Y₁₅MoAu₁₆ (space group Fm3̄m, cubic) was studied in r2SCAN, where its volume equals 23 Å³/atom. the Chevrel-phase YMo₆Se₈(011̄2) surface was studied in r2SCAN, where its work function equals 5.1 eV. chalcopyrite CdSiP₂ was studied in r2SCAN, with the LDA for the positron, where its positron lifetime in the perfect crystal equals 223 ps. chalcopyrite LiInTe2 (space group I-42d) was studied in derived from HSE06, and from the study of doping limits (r2SCAN+rVV10, against HSE06's band edges), where its span between the two doping limits equals 1.43 eV.